DFT results

The recoil ejection of H from the surface of H/Si(111) (initially one H atop each surface Si) with 1.7 × 10¹⁴ cm⁻² of added HF (kick along the outward normal to the H atom, which has 1 H-Si bond to the surface and is outermost, 1.15 nm² cell at 0 K) was studied in r2SCAN+rVV10 on r2SCAN geometries (remark: the same calculation in r2SCAN missed its lab check on differences between elements' cohesive energies), where its frozen-geometry removal energy E_rem of neutral H equals 3.91 eV.
An O atom (bonded to 2 In and 2 Zn; 2.72 Å from the defect) at interstitial H (charge -1; as H on metal; nearest metals Zn at 1.7 Å, In at 1.9 Å, In at 2.7 Å, In at 3.1 Å and In at 3.2 Å) in amorphous In-Zn oxide (In:Zn = 2:1) was studied in r2SCAN (remark: not checked against measurements; a learned potential made the glass; usually not the lowest form at this charge; without the cell's charged background, about 0.2 eV higher per unit of positive charge; with the core hole its sign may differ), where its O 1s binding energy shift in the initial-state approximation, relative to the O mean in the pristine film equals -0.04 eV and its initial-state chemical shift of the O 1s XPS binding energy from the same atom's defect-free value equals -0.12 eV.
The reaction Si-H + HBr → Si-Br + H2 of one molecule with one Si-H bond in a-Si:H with C_H = 10 at.% (simulation cell: H12Si108) (at one 1.5 Å bond picked for a low product, with the attacked Si bonded to 1 H and 3 Si, and the leaving H to 1 Si) was studied in r2SCAN+rVV10 (remark: barely checked against measurements; a learned potential made the glass; probably about 0.2 eV too low, to judge by coupled cluster on molecules), where its E_act with respect to the molecule's most favorable state next to the bond equals 0.67 eV.
wurtzite AlN containing 4.17 at.% neodymium relative to total cations (stress-free, one quasi-random Al46Nd2N48 cell, lowest unconstrained path found for polarization reversal in 48 formula units) was studied in r2SCAN (remark: not checked against measurements), where its barrier height for polarization switching equals 77.3 meV per formula unit.
Within LDA, La–Sc co-doped polar o-phase ZrO2 (Pca2_1) with La on 6.25% and Sc on 6.25% of cation sites, compensated by vacancies on 3.12% of O sites (stress-free, one quasi-random Zr28La2Sc2O62 cell) (remark: not checked against measurements; a more distorted form of the stress-free polar phase is lower) is found to have an arithmetic mean of the Voigt and Reuss bulk moduli of 210 GPa and a G_VRH of 89 GPa.
solid La(C13H28N3)(C5H5)2 (C13H28N3 has SMILES CC(C)N=C([N-]C(C)C)N(C(C)C)C(C)C) (molecular crystal, space group P21/c, 4 formula units per primitive cell, hypothetical packing copied from the Y analogue) was studied in rev-vdW-DF2 (remark: this method missed its lab check on differences between like compounds; this functional's sublimation energies depend on the pseudopotentials), where its electronic sublimation energy (no vibrational corrections) equals 143.8 kJ mol⁻¹, its sublimation enthalpy at 298 K, estimated as the static lattice energy magnitude minus 2RT equals 138.9 kJ mol⁻¹, its energy cost of breaking up the lattice into free molecules without geometry relaxation equals 150.9 kJ mol⁻¹ and its energy of the gas-phase optimised molecule relative to the isolated molecule in its crystal conformation equals -7.1 kJ mol⁻¹.
A Re_i center in N3 Ta4 in I4/mmm, No. 139 (vacancy-ordered rock-salt structure) was studied in optB86b-vdW on r2SCAN geometries (remark: not checked against measurements), where its dissolution energy of Re, referenced to bulk Re equals 7.99 eV.
W at the coincidence boundary between Ir (111) and TiN (001) (one solute atom per 1.02 nm², matched at 16:11 surface cells, rotated by 4.3°, TiN strained by 3.6% and 0.3%) was studied in RPBE (remark: the same calculation in r2SCAN missed its lab check; an idealized interface, with no sites tried inside the TiN), where its Rice-Wang change in cleavage work per impurity atom (negative when embrittling), impurity left on the Ir side of the cleaved interface equals -0.15 eV.
Within PBEsol ΔSCF on r2SCAN+rVV10 geometries, an O atom (bonded to C and Al; accepting an H bond from N) of intact adsorbed AlMe2(OiPr) on TiN(111) with a full NH adlayer extending the nitrogen sublattice (coverage 1.08 per nm²) (remark: its lab check passed, but had no case like this; an idealized termination; the hole is probably overscreened in this small cell) is found to have a BE(O 1s) relative to the Fermi edge with single-line experimental calibration of 531.39 eV.
Within ωB97M-V/SMD//B3LYP-D4, the first transition state in the aqueous cleavage of the Sn-O bond of Sn(OH)3-OZn(OH)(H2O)2 (a cluster model of an oxide of In, Ga, Zn or Sn, such as IGZO or ITO) by oxalic acid (3 further explicit waters, etchant at 1 mol/L, a path on which the metal first binds the new group; at this point: Sn-O forms) is found to have a Wiberg bond index (WBI) for the Sn-O bond to the departing group of 0.53, a net atomic charge of the tin centre from intrinsic atomic orbitals of 1.95 e, an IAO charge on the leaving O of -0.95 e and a WBI(Sn–O, forming) of 0.07.
Re on W's site in 2H-WSe2 in P63/mmc (net spin 0 μB at charge +1 and 1 μB at charge 0) was studied in HISS (remark: such values missed their lab check), where its emission FWHM at 0 K for hole capture in charge state 0 equals 0.16 eV.
the oxidation of the Ge–Ge bond in the germanium cluster model Ge(GeH3)(OH)F–GeH3 by HO2⁻ in aqueous solution (3 further explicit waters, etchant at 1 mol/L, multistep oxidation) was studied in ωB97M-V/SMD//B3LYP-D4 (remark: this method missed its lab check; probably too high, as this functional overestimates saddles with a long O-O bond; ωB97M-V's barriers for Ge and SiGe are far above those from measured etch rates), where its electronic part (gas phase) of the Gibbs activation barrier at 25 °C equals 106.4 kJ mol⁻¹, its implicit solvation contribution to the free energy barrier at 25 °C equals -20.4 kJ mol⁻¹, its ZPE contribution to ΔG‡ at 25 °C equals -8.2 kJ mol⁻¹, its thermal enthalpy term in the activation free energy at 25 °C equals 1.0 kJ mol⁻¹ and its entropic component of the activation free energy (−TΔS, 25 °C) equals -3.5 kJ mol⁻¹.
a bilayer of GaSe-type Ga2SSe (Se-Ga-Ga-S from the bottom) on GaSe in AbbA BccB stacking (sites lettered from the bottom, anions in capitals, strained to a common lattice) was studied in r2SCAN+rVV10 (remark: not checked against measurements), where its vertical distance between the nearest atomic planes of adjacent layers equals 3.321 angstrom, its potential step (top vacuum minus bottom vacuum) equals -240.0 mV, its wavenumber of the rigid-layer shear mode equals 13.2 cm^-1, its wavenumber of the rigid-layer breathing mode equals 25.4 cm^-1 and its Δn_e transferred from the lower to the upper layer equals 0.68 ×10¹² cm⁻².
A Ga atom (bonded to 4 O; to 5 O without the defect; 3.98 Å from the defect) at an O vacancy (charge 0; the missing O was bonded to 1 In and 2 Ga; nearest metals Ga at 1.7 Å, In at 1.8 Å, Ga at 2.4 Å, Ga at 3.4 Å and Ga at 3.4 Å) in amorphous In-Ga oxide (In:Ga = 1:2) was studied in LAK on r2SCAN geometries (remark: such values missed their lab check; a learned potential made the glass; it may ionize in a larger cell), where its gallium-71 quadrupolar coupling C_Q equals -26.0 MHz.
the formation of Al(N(CH3)2)2* and Cl* from Al(N(CH3)2)2Cl* on the Ni2Al3(10-11) slab terminated by Al atoms was studied in harmonic transition-state theory on r2SCAN+rVV10//rev-vdW-DF2 (remark: the same calculation in rev-vdW-DF2 missed its lab check on barriers), where its log10(k_f/s⁻¹) at 200 °C equals 2.9, its log10(k_f/s⁻¹) at 300 °C equals 5.0, its log10(k_f/s⁻¹) at 400 °C equals 6.4, its log₁₀(k_−1/s⁻¹), reverse step, per site with θ = 1 for each reacting adsorbate, T = 300 °C equals 7.3 and its reactive sticking coefficient at 300 °C (log10) equals 0.0.
Within r2SCAN molecular dynamics, the recoil ejection of O from the surface of initially bare Cu(111), then modified (added O: 4.6 per nm²) (kick along the outward normal to the O atom, which has 3 O-Cu bonds to the surface and is outermost, 0.66 nm² cell at 0 K) (remark: not checked against measurements) is found to have an estimated outward kinetic energy of the ejected O atom after a recoil of 5.092 eV of 0.10 eV and an estimated outward kinetic energy of the ejected O atom after a recoil of 6.972 eV of 2.09 eV.
[Mn(C2H7NO)(OH)(H2O)3]+ in water (octahedral, sextet, ligand bound by 1 alcohol OH and 1 amine N, protonated at coordinated alcohol O; ligand, in any protonation state: ethanolamine) was studied in ωB97M-V/SMD//B3LYP-D4 with 12 explicit outer waters, where its total charge on the outer waters from IAO population analysis equals 0.07 e.
An O atom (bonded to 4 Ga at 1.91 to 2.08 Å; 0.2 Å from the defect's centre; 1.4 Å into the GaN from the interface at the Ga face (0001) of GaN) at an N vacancy (charge +3; 1.3 Å into the GaN from the interface at the Ga face (0001) of GaN) in a stack of SiO2/GaN (polar faces) was studied in HSE06 (remark: one small model of the interface; includes a wider rearrangement of the stack; atoms move off their sites), where its net charge on O from ground-state IAO population analysis equals -0.71 e.
A substitutional vanadium impurity at the La site in hexagonal lanthanum oxide in P-3m1, No. 164 (net spin 2 μB at charge 0 and 3 μB at charge -1) was studied in HSE06 (remark: such energies were too low in their lab check), where its vertical optical ionization energy, electron to the conduction band, initial charge state -1 equals 3.12 eV.
Mo(acac)3 adsorbed on Mo(110) precovered with 6.8 NH per nm² (1.75 nm² cell, acac: acetylacetonate) was studied in optB88-vdW//rev-vdW-DF2 (remark: the same calculation in rev-vdW-DF2 missed its lab check on clean surfaces), where its adsorption energy E_ads (negative = bound) equals -4.11 eV and its adsorption energy penalty vs. the clean surface (positive = weaker binding) equals 2.40 eV.
The reaction O-H* + O-SiH(NMe2)2* → (O)2SiH(NMe2)* + HNMe2 (later ligand exchange; following O-H* + SiH(NMe2)3 → O-SiH(NMe2)2* + HNMe2; the grafted Si is bonded to one O of the surface) on (001) surface of monoclinic HfO2, hydroxylated with 7.6 bridging OH per nm² (1.06 nm² cell) was studied in RPBE//r2SCAN+rVV10 (remark: not checked against measurements; the by-product is still bonded), where its reaction energy excluding product desorption equals 0.66 eV and its gaseous product desorption energy equals -0.53 eV.
Ir on Al's site in α-Al2O3 in R-3c (charge +3, spin 3/2, about C3 symmetry, nucleus: Ir with 6 O at 1.87 to 1.94 Å, part of the defect and with the most spin) was studied in DD-PBE0 on HSE06 geometries (remark: transition-metal guests' couplings missed their lab check; the orbital term is left out, and may be large; the isotropic part lacks core polarization), where its anisotropic ¹⁹³Ir hyperfine constant b (A∥ = a + 2b) equals -0.04 MHz.
Within r2SCAN on r2SCAN+rVV10 geometries, the reaction P=O + H2 → P(H)-OH of one molecule with one P=O bond in PSG with a 1:8 P:Si atomic ratio (modeled as Si32P4O74) (at one 1.45 Å bond picked as typical, with the attacked P bonded to O at 1.45, O at 1.57, O at 1.57 and O at 1.58 Å, and the double bond's O to 1 P) (remark: barely checked against measurements; the glass is a bond-switching model; probably about 0.2 eV too low, to judge by coupled cluster on molecules) is found to have a TS energy (relative to the isolated molecule and bare glass) of 2.32 eV and an E_act with respect to the molecule's most favorable state next to the bond of 2.36 eV.
H_i–O_As in zinc-blende gallium arsenide in F-43m, No. 216 (charge +1, spin 1/2, about Cs symmetry, nucleus: Ga with 4 As at 2.45 to 2.46 Å, 3.95 Å from the atom with the most spin) was studied in DD-PBE0 on HSE06 geometries (remark: this charge is never the stable one), where its site spin magnetisation (Voronoi-cell integration) equals 0.022 electrons.